First-principles data

Sb substituting for Se (site 2 of 6) in BiAs3Se6 (P21/m) (1 in 24) was studied in DFT (LDA) (remark: doubtful: it includes the strain energy of another functional's geometry), where its substitutional energy equals 1.2 eV.